Computed values

| Formula | Symmetry | System | Functional | Relative energy of the anatase form [meV per atom] |
|---|---|---|---|---|
| rutile tantalum dioxide | P42/mnm, tetragonal | type: anatase | r²SCAN | 29 |